Calculated properties

Within r2SCAN, Ta7Si2N10 (P63/mmc, hexagonal) (remark: the magnetic order is undecided) is found to have a largest atomic magnetic moment of 0.08 μ_B, a saturation magnetic polarisation Js of 0.03 T and an absolute value of the spin polarization at EF of 59 %.
Within r2SCAN+rVV10, the aluminum titanium selenide AlTiSe3 (R3m, rhombohedral) (remark: the magnetic order is undecided) is found to have a largest atomic magnetic moment of 0.80 μ_B, a saturation magnetic polarisation Js of 0.10 T, an absolute value of the spin polarization at EF of 100 % and a magnetic energy difference ΔE = E_other − EFM (lowest-energy other order) of 0.0 meV per magnetic atom.
AlGdO3 perovskite was studied in r2SCAN, where its largest atomic magnetic moment equals 6.86 μ_B, its saturation magnetic polarisation Js equals 0.00 T and its magnetic energy difference ΔE = E_other − EFM (lowest-energy other order) equals -2 meV per magnetic atom. As measured, it has an ordered moment of 6.1 μB (for Gd, below 0.83 of the Néel temperature, neutron diffraction).
Ti2Sr2AsF5 (Fmm2, orthorhombic) was studied in r2SCAN+U, where its largest atomic magnetic moment equals 1.17 μ_B, its saturation magnetic polarisation Js equals 0.00 T and its magnetic energy difference ΔE = E_other − EFM (lowest-energy other order) equals -144 meV per magnetic atom.